{"compound": "AgNb2O7Sc", "space_group": "I-4m2", "system": "at p = 2.5 GPa", "method": "r2SCAN0", "calculated Eg [eV]": 2.9}
{"compound": "C5NZr6", "space_group": "C2/m", "system": "at the lattice parameters of Ti6C5N", "method": "LDA", "mean density of states in a window of roughly ±0.4 eV centred on EF [states/eV per atom]": 0.181}
{"compound": "ordered Sc0.5Al0.5N", "space_group": "Pna2_1", "method": "r2SCAN+rVV10", "E_f [eV atom⁻¹]": -1.8}
{"compound": "L10 HgPt", "method": "GGA-PBEsol", "remark": "doubtful", "mean carrier speed at the Fermi energy [10⁵ m/s]": 10.38}
{"compound": "In4S2SeTe", "space_group": "P3m1", "system": "biaxial ε∥ = -1.5%, (0001) plane", "method": "HSE03", "calculated Eg [eV]": 0.7}
{"compound": "GeIrNi3Si3", "space_group": "Pm", "method": "GGA-PBE", "ρ_calc [g/cm³]": 8.228, "average nearest-neighbor distance ⟨dNN⟩ [Å]": 2.340, "a [Å]": 5.282, "b [Å]": 3.410, "cell length c [Å]": 5.885, "angle between the a and c axes of the conventional cell [deg]": 90.11}
{"compound": "InPb", "space_group": "Pm-3m", "system": "at the lattice parameters of LiPb", "method": "GGA-PBE", "mean density of states in a window of roughly ±0.2 eV centred on EF [states/eV per atom]": 0.439, "mean carrier speed at the Fermi energy [10⁵ m/s]": 14.41, "second-order elastic constant C11 [GPa]": 110.4, "second-order elastic constant C12 [GPa]": 127.4, "second-order elastic constant C44 [GPa]": 42.64}
{"compound": "karrooite (magnesium dititanate)", "system": "biaxial ε∥ = -2%, (001) plane", "method": "SevenNet-l3i5 (machine-learned potential)", "strain energy [meV per atom]": 10.35, "mean in-plane normal stress in the tension-positive convention [GPa]": -7.244}